compound; case; theory; remark; result
an adlayer of NO on Si-terminated HfSi(210) (axes b < c < a); 1.07 nm² cell; rev-vdW-DF2; "not checked against measurements; the surface itself rearranges"; mean adsorption energy per adsorbate (negative if bound) (11.2 per nm²) -2.16 eV
adlayer of tmeda on Ni/Si-terminated NiSi(010) (axes b < a < c); 1.16 nm² cell, tmeda: tetramethylethylenediamine; RPBE//rev-vdW-DF2; not checked against measurements; "mean adsorption energy per adsorbate (negative if bound) (1.7 per nm²) 0.64 eV; mean adsorption energy per adsorbate (negative if bound) (2.6 per nm²) 0.60 eV"
layer of surface-bound CH3 on a (110) slab of tetragonal MoSi2 terminated by both Mo and Si atoms; 1.25 nm² of surface per periodic cell; r²SCAN+rVV10//rev-vdW-DF2; "not checked against measurements; lies above a mixture of thinner and denser layers in rev-vdW-DF2"; mean adsorption energy per adsorbate (negative if bound) (3.2 per nm²) -1.80 eV
an adlayer of NH3 on Mo(111); 1.2 nm² cell; r²SCAN+rVV10//rev-vdW-DF2; at best metastable in rev-vdW-DF2; mean adsorption energy per adsorbate (negative if bound) (10.0 per nm²) -0.62 eV
CH3-covered Si-terminated tetragonal WSi2(112); 1.24 nm² of surface per periodic cell; RPBE//rev-vdW-DF2; "not checked against measurements; the surface itself rearranges; may be far too high, as forms that rebuild the surface were set aside"; mean adsorption energy per adsorbate (negative if bound) (10.5 per nm²) -1.33 eV
PF3/CoAl(110), Al/Co-terminated surface; 0.91 nm² of surface per periodic cell; optB88-vdW//rev-vdW-DF2; not checked against measurements; "mean adsorption energy per adsorbate (negative if bound) (1.1 per nm²) -1.90 eV; mean adsorption energy per adsorbate (negative if bound) (2.2 per nm²) -1.92 eV; mean adsorption energy per adsorbate (negative if bound) (3.3 per nm²) -1.93 eV; mean adsorption energy per adsorbate (negative if bound) (4.4 per nm²) -1.94 eV; mean adsorption energy per adsorbate (negative if bound) (5.5 per nm²) -1.60 eV"
PF3* on Rh(211); 1.07 nm² of surface per periodic cell; rev-vdW-DF2; a forced packing, past saturation; mean adsorption energy per adsorbate (negative if bound) (7.5 per nm²) -1.06 eV
CH3* on Ru(10-15); 1.35 nm² of surface per periodic cell; r²SCAN+rVV10//rev-vdW-DF2; "the surface itself rearranges; a forced packing, past saturation"; mean adsorption energy per adsorbate (negative if bound) (14.8 per nm²) -1.27 eV
NO/HfN(100), Hf/N-terminated surface; 1.03 nm² of surface per periodic cell; r²SCAN+rVV10//rev-vdW-DF2; "not checked against measurements; may be too high, as it was run without spin"; "mean adsorption energy per adsorbate (negative if bound) (1.0 per nm²) -3.33 eV; mean adsorption energy per adsorbate (negative if bound) (1.9 per nm²) -3.32 eV; mean adsorption energy per adsorbate (negative if bound) (2.9 per nm²) -3.31 eV; mean adsorption energy per adsorbate (negative if bound) (3.9 per nm²) -3.20 eV; mean adsorption energy per adsorbate (negative if bound) (4.9 per nm²) -2.99 eV"
PF3 adsorbed on Ru/Si-terminated CsCl-type RuSi(110); 0.97 nm² of surface per periodic cell; rev-vdW-DF2; "not checked against measurements; at best metastable in rev-vdW-DF2; a forced packing, past saturation"; mean adsorption energy per adsorbate (negative if bound) (7.2 per nm²) -0.29 eV
an adlayer of CH3 on Si-terminated NbSi2(10-12); 1.53 nm² cell; rev-vdW-DF2; "not checked against measurements; the surface itself rearranges; at best metastable in rev-vdW-DF2; may be far too high, as forms that rebuild the surface were set aside"; "mean adsorption energy per adsorbate (negative if bound) (11.1 per nm²) -1.82 eV; mean adsorption energy per adsorbate (negative if bound) (11.7 per nm²) -1.68 eV"
an adlayer of CO on Ir(111); 1.03 nm² cell; rev-vdW-DF2; "at best metastable in rev-vdW-DF2; a forced packing, past saturation"; mean adsorption energy per adsorbate (negative if bound) (18.4 per nm²) -0.59 eV